Q: What does DFT-PBEsol give for Ni6PtGa [P4/mmm]?
A: The ΔE_f is -0.15 eV/atom.

Task: estimate the DFT (r2SCAN) result for HfCrBaO₆ [Pc, no. 7].
Answer: ΔE_f -2.92 eV/atom

Task: estimate the r²SCAN+rVV10 result for Mo3PN4 [P63/mcm].
Answer: ΔE_f -0.34 eV/atom

Q: What does DFT (r2SCAN) give for NiSrC [C2/m, no. 12]?
A: The ΔE_f is -0.13 eV/atom.

Task: estimate the DFT (r2SCAN) result for Lu2RuO5 [C2/m].
Answer: ΔE_f -2.85 eV/atom

Q: What does r²SCAN+rVV10 give for PtY₂Se₄ [P2₁/m, no. 11]?
A: The ΔE_f is -1.58 eV/atom.

Task: estimate the DFT (r2SCAN) result for Cu₂SrBaS₃ [P2₁, no. 4].
Answer: ΔE_f -1.47 eV/atom

Q: What does DFT (r2SCAN) give for WGa₂N₄ [Pmn2₁, no. 31]?
A: The ΔE_f is -0.38 eV/atom.

Task: estimate the r²SCAN+rVV10 result for Y2NbS5 [P-1].
Answer: ΔE_f -1.90 eV/atom

Task: estimate the r²SCAN+U result for Ni₂BaSiO₆ [P2₁/m, no. 11].
Answer: ΔE_f -2.09 eV/atom

Task: estimate the DFT (r2SCAN) result for Ti₂Hf₅B₂ [Pmma, no. 51].
Answer: ΔE_f -0.36 eV/atom

Task: estimate the DFT (r2SCAN) result for NiCsO₂ [C2/c, no. 15].
Answer: ΔE_f -1.19 eV/atom

Task: estimate the r²SCAN+rVV10 result for MoTaRhO₇ [P2₁/c, no. 14].
Answer: ΔE_f -2.16 eV/atom

Task: estimate the DFT (r2SCAN) result for Pt₂IrCo₃ [P4/mmm, no. 123].
Answer: ΔE_f -0.06 eV/atom

Q: What does DFT (r2SCAN) give for V₂Zn₂O₇ [P2₁/c, no. 14]?
A: The ΔE_f is -2.23 eV/atom.

Task: estimate the r²SCAN+rVV10 result for GeSiN2S [C2].
Answer: ΔE_f -0.73 eV/atom

Task: estimate the DFT (r2SCAN) result for BeLu₂O₄ [I4̄2d, no. 122].
Answer: ΔE_f -3.49 eV/atom

Task: estimate the r²SCAN+U result for Ti₃SiO₆ [P4/nmm, no. 129].
Answer: ΔE_f -2.84 eV/atom

Q: What does SCAN give for BaCs₄I₆ [R3̄c, no. 167]?
A: The ΔE_f is -1.82 eV/atom.

Task: estimate the r²SCAN+rVV10 result for ZrSc₂Te₅ [P1, no. 1] (no spin).
Answer: ΔE_f -1.18 eV/atom

Q: What does DFT (r2SCAN) give for Sr2O(SO4) [C2/m]?
A: The ΔE_f is -2.48 eV/atom.

Task: estimate the DFT (r2SCAN) result for RuSnBaO₅ [Pbam, no. 55].
Answer: ΔE_f -1.90 eV/atom

Task: estimate the r²SCAN+U result for AcCoO3 [Pm-3m].
Answer: ΔE_f -2.55 eV/atom

Task: estimate the DFT (r2SCAN) result for RbFeTe2 [I-4m2].
Answer: ΔE_f -0.57 eV/atom

Q: What does r²SCAN+rVV10 give for SnSc₂Se₅ [C2/m, no. 12]?
A: The ΔE_f is -1.34 eV/atom.

Q: What does r²SCAN+rVV10 give for AlMn₃As₃ [Cm, no. 8]?
A: The ΔE_f is -0.36 eV/atom.

Q: What does r²SCAN+rVV10 give for SnCdAs₂ [Pna2₁, no. 33]?
A: The ΔE_f is -0.17 eV/atom.
In the lab, SnCdAs2 (I-42d) shows a formation enthalpy of -60.7 kJ/mol, or -0.157 eV/atom.

Task: estimate the r²SCAN+rVV10 result for Cd₃TeO₅ [P2₁, no. 4].
Answer: ΔE_f -1.26 eV/atom

Q: What does r²SCAN+U give for monoclinic WO₂?
A: The ΔE_f is -1.95 eV/atom.
As measured, it has a formation enthalpy of -589.5 kJ/mol, or -2.037 eV/atom (298.15 K).

Q: What does DFT (r2SCAN) give for NaK₂CsGe₂Si₂ [Pnma, no. 62]?
A: The ΔE_f is -0.21 eV/atom.

Q: What does DFT (r2SCAN) give for Bi₄CoLa₂ [P4̄m2, no. 115]?
A: The ΔE_f is -0.66 eV/atom.

Q: What does r²SCAN+rVV10 give for Y8C12N2(N2)7(CN2)12 [P3]?
A: The ΔE_f is -0.47 eV/atom.